Computed values

amorphous GaZnO_x (Ga/Zn = 1/2), O atom (neighbours Ga at 1.88 Å (which has 4 O), Zn at 1.97 Å (4 O), Zn at 2.02 Å (4 O), Zn at 2.42 Å (5 O)), no defects, quench #7, broadening = 1 eV, energy calibrated to expt. ZnO peak | r2SCAN with a full core hole (remark: such values missed their lab check; a learned potential made the glass) | X-ray absorption onset E_onset at the O K edge (0.25 Mb criterion) 531.93 eV | centre of gravity of the oxygen K-edge X-ray absorption spectrum over 528–548 eV 538.46 eV | energy of the 1st of 4 peaks in the oxygen K-edge X-ray absorption spectrum 533.5 eV | O K-edge XAS peak position (peak 2 of 4) 536.4 eV | oxygen K-edge NEXAFS peak position (3rd peak out of 4) 540.5 eV | photon energy of the 4th of 4 absorption maxima at the oxygen K edge 543.2 eV
amorphous In-Ga-Zn oxide (In:Ga:Zn = 4:1:1), O atom (neighbours Ga at 1.88 Å (which has 4 O), Zn at 1.93 Å (4 O), Zn at 2.00 Å (4 O), In at 2.39 Å (6 O)), defect-free, quenched sample 7, 1 eV broadening, energy scale calibrated to ZnO's measured peak | r2SCAN with a full core hole (remark: such values missed their lab check; a learned potential made the glass) | X-ray absorption onset E_onset at the O K edge (0.25 Mb criterion) 532.46 eV | centre of gravity of the oxygen K-edge X-ray absorption spectrum over 528–548 eV 538.56 eV | energy of the 1st of 3 peaks in the oxygen K-edge X-ray absorption spectrum 534.6 eV | O K-edge XAS peak position (peak 2 of 3) 537.0 eV | oxygen K-edge NEXAFS peak position (3rd peak out of 3) 544.9 eV
amorphous InGaO_x (In/Ga = 1/2), O atom (neighbours Ga at 1.85 Å (which has 4 O), Ga at 1.89 Å (4 O), Ga at 1.96 Å (5 O)), no defects, quench #2, broadening = 1 eV, energy calibrated to expt. ZnO peak | r2SCAN with half a core hole (remark: such values missed their lab check; a learned potential made the glass) | X-ray absorption onset E_onset at the O K edge (0.25 Mb criterion) 532.79 eV | centre of gravity of the oxygen K-edge X-ray absorption spectrum over 528–548 eV 539.41 eV | energy of the 1st of 3 peaks in the oxygen K-edge X-ray absorption spectrum 535.4 eV | O K-edge XAS peak position (peak 2 of 3) 538.6 eV | oxygen K-edge NEXAFS peak position (3rd peak out of 3) 540.7 eV
amorphous InGaZnO_x (In/Ga/Zn molar ratio 2/3/1), O atom (neighbours Ga at 1.82 Å (which has 4 O), Ga at 1.83 Å (4 O), In at 2.32 Å (6 O)), no defects, quench #5, broadening = 1 eV, energy calibrated to expt. ZnO peak | LAK with a full core hole on r2SCAN geometries (remark: such values missed their lab check; a learned potential made the glass) | X-ray absorption onset E_onset at the O K edge (0.25 Mb criterion) 532.49 eV | centre of gravity of the oxygen K-edge X-ray absorption spectrum over 528–548 eV 538.32 eV | energy of the 1st of 3 peaks in the oxygen K-edge X-ray absorption spectrum 534.5 eV | O K-edge XAS peak position (peak 2 of 3) 536.7 eV | oxygen K-edge NEXAFS peak position (3rd peak out of 3) 538.4 eV
amorphous InGaZnO_x (In/Ga/Zn molar ratio 10/1/1), O atom (neighbours In at 2.11 Å (which has 5 O), In at 2.15 Å (6 O), In at 2.23 Å (4 O), In at 2.38 Å (6 O); 1.89 Å from the defect) at an O vacancy (charge 0; the missing O was bonded to 3 In; nearest metals In at 2.1 Å, In at 2.2 Å, In at 2.8 Å, In at 3.6 Å and In at 3.6 Å), broadening of 1 eV, energy axis shifted so the ZnO peak matches experiment | LAK with a full core hole on r2SCAN geometries (remark: such values missed their lab check; a learned potential made the glass; it may ionize in a larger cell; includes a lasting rearrangement of the glass) | X-ray absorption onset E_onset at the O K edge (0.25 Mb criterion) 530.64 eV | centre of gravity of the oxygen K-edge X-ray absorption spectrum over 528–548 eV 538.38 eV | energy of the 1st of 2 peaks in the oxygen K-edge X-ray absorption spectrum 533.2 eV | O K-edge XAS peak position (peak 2 of 2) 539.0 eV
amorphous In-Zn oxide (In:Zn = 5:1), O atom (neighbours In at 2.12 Å (which has 5 O), In at 2.17 Å (5 O), In at 2.22 Å (6 O)), defect-free, quenched sample 6, 1 eV broadening, energy scale calibrated to ZnO's measured peak | r2SCAN with a full core hole (remark: such values missed their lab check; a learned potential made the glass) | X-ray absorption onset E_onset at the O K edge (0.25 Mb criterion) 531.33 eV | centre of gravity of the oxygen K-edge X-ray absorption spectrum over 528–548 eV 537.84 eV | energy of the 1st of 2 peaks in the oxygen K-edge X-ray absorption spectrum 533.1 eV | O K-edge XAS peak position (peak 2 of 2) 539.1 eV
non-crystalline InGaZnO₄, O atom (neighbours Ga at 1.85 Å (which has 4 O), Zn at 1.91 Å (4 O), In at 2.16 Å (5 O); 1.68 Å from the defect) at an O vacancy (charge +2; the missing O was bonded to 1 In, 1 Ga and 2 Zn; nearest metals Zn at 1.9 Å, Ga at 2.0 Å, Zn at 2.4 Å, In at 2.5 Å and Ga at 3.2 Å), broadening of 1 eV, energy axis shifted so the ZnO peak matches experiment | LAK with a full core hole on r2SCAN geometries (remark: such values missed their lab check; a learned potential made the glass) | X-ray absorption onset E_onset at the O K edge (0.25 Mb criterion) 531.84 eV | centre of gravity of the oxygen K-edge X-ray absorption spectrum over 528–548 eV 538.66 eV | energy of the 1st of 3 peaks in the oxygen K-edge X-ray absorption spectrum 533.6 eV | O K-edge XAS peak position (peak 2 of 3) 536.7 eV | oxygen K-edge NEXAFS peak position (3rd peak out of 3) 547.1 eV
amorphous InGaO_x (In/Ga = 2/1), O atom (neighbours Ga at 1.87 Å (which has 4 O), Ga at 1.91 Å (4 O), In at 2.33 Å (6 O), In at 2.37 Å (7 O); 3.96 Å from the defect) at an O vacancy (charge 0; the missing O was bonded to 3 In and 1 Ga; nearest metals In at 2.0 Å, In at 2.1 Å, In at 2.1 Å, Ga at 2.3 Å and Ga at 4.0 Å), broadening of 1 eV, energy axis shifted so the ZnO peak matches experiment | r2SCAN with a full core hole (remark: such values missed their lab check; a learned potential made the glass; it may ionize in a larger cell) | X-ray absorption onset E_onset at the O K edge (0.25 Mb criterion) 532.32 eV | centre of gravity of the oxygen K-edge X-ray absorption spectrum over 528–548 eV 538.80 eV | energy of the 1st of 4 peaks in the oxygen K-edge X-ray absorption spectrum 533.8 eV | O K-edge XAS peak position (peak 2 of 4) 536.7 eV | oxygen K-edge NEXAFS peak position (3rd peak out of 4) 541.7 eV | photon energy of the 4th of 4 absorption maxima at the oxygen K edge 546.4 eV
amorphous InZnO_x (In/Zn = 2/1), O atom (neighbours Zn at 1.88 Å (which has 4 O), In at 2.09 Å (5 O), In at 2.13 Å (6 O); 3.49 Å from the defect) at an O vacancy (charge +2; the missing O was bonded to 3 In; nearest metals In at 2.1 Å, In at 2.5 Å, In at 2.8 Å, Zn at 3.0 Å and Zn at 3.3 Å), broadening of 1 eV, energy axis shifted so the ZnO peak matches experiment | LAK with a full core hole on r2SCAN geometries (remark: such values missed their lab check; a learned potential made the glass; includes a lasting rearrangement of the glass) | X-ray absorption onset E_onset at the O K edge (0.25 Mb criterion) 531.19 eV | centre of gravity of the oxygen K-edge X-ray absorption spectrum over 528–548 eV 538.26 eV | energy of the 1st of 4 peaks in the oxygen K-edge X-ray absorption spectrum 533.2 eV | O K-edge XAS peak position (peak 2 of 4) 536.4 eV | oxygen K-edge NEXAFS peak position (3rd peak out of 4) 540.9 eV | photon energy of the 4th of 4 absorption maxima at the oxygen K edge 545.5 eV
amorphous InGaZnO_x (In/Ga/Zn molar ratio 1/4/1), O atom (neighbours Ga at 1.80 Å (which has 4 O), Ga at 1.85 Å (4 O), Ga at 1.93 Å (5 O)), no defects, quench #7, broadening = 1 eV, energy calibrated to expt. ZnO peak | r2SCAN with a full core hole (remark: such values missed their lab check; a learned potential made the glass) | X-ray absorption onset E_onset at the O K edge (0.25 Mb criterion) 533.18 eV | centre of gravity of the oxygen K-edge X-ray absorption spectrum over 528–548 eV 538.87 eV | energy of the 1st of 2 peaks in the oxygen K-edge X-ray absorption spectrum 535.6 eV | O K-edge XAS peak position (peak 2 of 2) 543.9 eV
amorphous InGaZnO_x (In/Ga/Zn molar ratio 1/3/6), O atom (neighbours Zn at 1.90 Å (which has 4 O), Zn at 1.92 Å (4 O), Zn at 1.96 Å (4 O), Zn at 2.34 Å (4 O); 2.35 Å from the defect) at an O vacancy (charge 0; the missing O was bonded to 1 Ga and 3 Zn; nearest metals Zn at 1.5 Å, Ga at 1.6 Å, Zn at 2.0 Å, Zn at 2.7 Å and Zn at 3.5 Å), broadening of 1 eV, energy axis shifted so the ZnO peak matches experiment | r2SCAN with a full core hole (remark: such values missed their lab check; a learned potential made the glass) | X-ray absorption onset E_onset at the O K edge (0.25 Mb criterion) 531.54 eV | centre of gravity of the oxygen K-edge X-ray absorption spectrum over 528–548 eV 538.57 eV | energy of the 1st of 3 peaks in the oxygen K-edge X-ray absorption spectrum 533.5 eV | O K-edge XAS peak position (peak 2 of 3) 536.9 eV | oxygen K-edge NEXAFS peak position (3rd peak out of 3) 545.1 eV
amorphous InGaZnO_x (In/Ga/Zn molar ratio 1/3/2), O atom (neighbours Ga at 1.86 Å (which has 4 O), Zn at 2.03 Å (4 O), Zn at 2.11 Å (4 O), In at 2.27 Å (6 O)), no defects, quench #8, broadening = 1 eV, energy calibrated to expt. ZnO peak | r2SCAN with half a core hole (remark: such values missed their lab check; a learned potential made the glass) | X-ray absorption onset E_onset at the O K edge (0.25 Mb criterion) 532.76 eV | centre of gravity of the oxygen K-edge X-ray absorption spectrum over 528–548 eV 538.79 eV | E_peak of the O K-edge absorption (single peak) 535.9 eV
amorphous In-Ga-Zn oxide (In:Ga:Zn = 1:1:4), O atom (neighbours Ga at 1.85 Å (which has 4 O), Zn at 1.91 Å (4 O), In at 2.11 Å (5 O)), defect-free, quenched sample 5, 1 eV broadening, energy scale calibrated to ZnO's measured peak | r2SCAN with a full core hole (remark: such values missed their lab check; a learned potential made the glass) | X-ray absorption onset E_onset at the O K edge (0.25 Mb criterion) 531.92 eV | centre of gravity of the oxygen K-edge X-ray absorption spectrum over 528–548 eV 538.76 eV | energy of the 1st of 4 peaks in the oxygen K-edge X-ray absorption spectrum 534.0 eV | O K-edge XAS peak position (peak 2 of 4) 537.2 eV | oxygen K-edge NEXAFS peak position (3rd peak out of 4) 539.6 eV | photon energy of the 4th of 4 absorption maxima at the oxygen K edge 544.9 eV
amorphous InGaZnO_x (In/Ga/Zn molar ratio 2/2/1), O atom (neighbours Ga at 1.83 Å (which has 4 O), Zn at 1.92 Å (4 O), In at 2.07 Å (5 O)), no defects, quench #7, broadening = 1 eV, energy calibrated to expt. ZnO peak | LAK with a full core hole on r2SCAN geometries (remark: such values missed their lab check; a learned potential made the glass) | X-ray absorption onset E_onset at the O K edge (0.25 Mb criterion) 531.95 eV | centre of gravity of the oxygen K-edge X-ray absorption spectrum over 528–548 eV 538.56 eV | energy of the 1st of 2 peaks in the oxygen K-edge X-ray absorption spectrum 536.9 eV | O K-edge XAS peak position (peak 2 of 2) 542.4 eV
amorphous InGaZnO_x (In/Ga/Zn molar ratio 4/2/3), O atom (neighbours Ga at 1.86 Å (which has 4 O), In at 2.18 Å (6 O), In at 2.18 Å (6 O)), no defects, quench #5, broadening = 1 eV, energy calibrated to expt. ZnO peak | LAK with a full core hole on r2SCAN geometries (remark: such values missed their lab check; a learned potential made the glass) | X-ray absorption onset E_onset at the O K edge (0.25 Mb criterion) 532.00 eV | centre of gravity of the oxygen K-edge X-ray absorption spectrum over 528–548 eV 538.20 eV | energy of the 1st of 4 peaks in the oxygen K-edge X-ray absorption spectrum 533.5 eV | O K-edge XAS peak position (peak 2 of 4) 536.7 eV | oxygen K-edge NEXAFS peak position (3rd peak out of 4) 538.9 eV | photon energy of the 4th of 4 absorption maxima at the oxygen K edge 543.5 eV
amorphous GaZnO_x (Ga/Zn = 5/1), O atom (of a hydroxyl; neighbours Ga at 1.89 Å (which has 4 O), Ga at 1.89 Å (4 O); H at 0.973 Å; 0.97 Å from the defect) at interstitial H (charge +1; as a hydroxyl; nearest metals Ga at 2.4 Å, Ga at 2.4 Å, Ga at 2.8 Å, Ga at 3.0 Å and Ga at 3.1 Å), broadening of 1 eV, energy axis shifted so the ZnO peak matches experiment | r2SCAN with a full core hole (remark: such values missed their lab check; a learned potential made the glass) | X-ray absorption onset E_onset at the O K edge (0.25 Mb criterion) 534.91 eV | centre of gravity of the oxygen K-edge X-ray absorption spectrum over 528–548 eV 539.57 eV | E_peak of the O K-edge absorption (single peak) 537.2 eV